* indium monophosphide (InP), uniaxially strained by -2% along [111]: r2SCAN+rVV10 harmonic average of the effective mass of holes over crystal directions 0.182 m0; vs experiment: unstrained InP (F-43m): hole mass = 0.64 m_e